Simulation summary

Compound, Case, Method, Remark, q_Bader(ads) [e], Change in surface work function after adsorption [eV], Maximum harmonic vibrational wavenumber of the adsorbate [1/cm]
CH3OH adsorbed on Ru(10-15) precovered with 8.9 O per nm², 1.35 nm² cell, rev-vdW-DF2, the search may have missed a lower arrangement of the layer, 0.14, -0.57, 3366
CO adsorbed on the Mo(110) surface precovered with 10.7 × 10^14 F atoms/cm², surface cell area 1.12 nm², rev-vdW-DF2, "the layer rearranges into a higher form than its reference, and a lower one may exist; the layer has a lower arrangement that the search missed", -0.33, 0.28, 1946